First-principles data

Formula, Symmetry, Case, Functional, Remark, Electron affinity (EA) [eV], experimental value
Ge2STe, P21/m, "(110) surface, 9.9 Å film", HSEsol+SOC, -, 4.23, -
Rb₂NaIrCl₆(112̄0), No. 164, film 7.0 angstroms in thickness, PBEsol, -, 3.11, -
MgInBr3, Pnma, "(001) surface, 7.6 Å film", r2SCAN, -, 2.84, -
HgSb2, I41/amd, "(110) surface, 4.1 Å film", rMS-RPBEl, -, 3.46, -
SbInSeTe2, R3m, "sheet, 2 layers", r2SCAN+D3(BJ), doubtful, 4.21, -
SrZnOTe(112̄0), No. 186, film 8.3 angstroms in thickness, HSE06, -, 2.01, -
Pb₂STe(112̄0), No. 160, film 8.5 angstroms in thickness, HISS, -, 3.25, -
KAgC₂(110), No. 123, film 14.9 angstroms in thickness, TASK, -, 1.60, -
Ga₂Ge₂O₇(010), No. 14, film 14.6 angstroms in thickness, PBEsol, -, 5.77, -
germanium(100), No. 96, 8.9 Å thick hydrogen-passivated film, r2SCAN, -, 3.77, -
silicon diphosphide, -, freestanding sheet, HISS, -, 3.93, -
TiTaO₄(010), No. 13, film 5.6 angstroms in thickness, r2SCAN, -, 3.89, -
CsRb₄Br₅(001), No. 139, film 17.3 angstroms in thickness, HSE06, -, 1.28, -
GaAl₄P₄As(100), No. 44, film 7.8 angstroms in thickness, TPSS, -, 4.20, -
Cd₂HgSSe₂(010), No. 36, film 7.4 angstroms in thickness, PBEsol, -, 4.53, -
m-hafnium dioxide(110), -, film 10.8 angstroms in thickness, HSE12, -, 1.44, HfO2 (phase not stated): electron affinity 2.5 eV
vacancy-ordered double perovskite K2TiCl6, Fm-3m, "(111) surface, 22.5 Å film", HISS, -, 4.08, -
La₂GeI₂, No. 166, "freestanding sheet, number of layers: 2", LDA, -, 4.87, -
OsTlO₃(101̄1), No. 148, film 9.0 angstroms in thickness, r2SCAN, -, 3.58, -
LaPbO₂Cl(010), No. 11, film 8.2 angstroms in thickness, HSE06, -, 1.59, -
Ba₄SbTe₂Br(100), No. 139, film 6.9 angstroms in thickness, LDA, -, 2.70, -
InGaS₂, No. 186, "freestanding sheet, thickness 1 layer", HSE06@PBE, doubtful, 4.18, -
MgCd₂Se₃(010), No. 44, film 12.8 angstroms in thickness, HSE06, -, 4.05, -
SrPtO₃(110), No. 63, film 6.1 angstroms in thickness, HISS+SOC, -, 3.60, -
MgLa₂PtO₆(010), No. 14, film 5.6 angstroms in thickness, PBEsol, -, 4.77, -
platinum(IV) sulfide, No. 166, "freestanding sheet, thickness 1 layer", TASK, -, 4.28, -
GaVO4, C2/m, "(001) surface, 12.4 Å film", optB88-vdW, -, 4.82, -
HfZrTi₂Se₈, -, freestanding sheet, r2SCAN, -, 5.40, -
InGa₄Sb₅(100), No. 44, film 6.6 angstroms in thickness, HSE06, -, 4.35, -
MgHgS₂(010), No. 8, film 5.7 angstroms in thickness, HSE06, -, 3.20, -
Li₂BaSiTe₄(100), No. 121, film 11.2 angstroms in thickness, SOGGA, -, 4.11, -
MgCdSSe(100), No. 31, film 10.4 angstroms in thickness, PBEsol, -, 3.93, -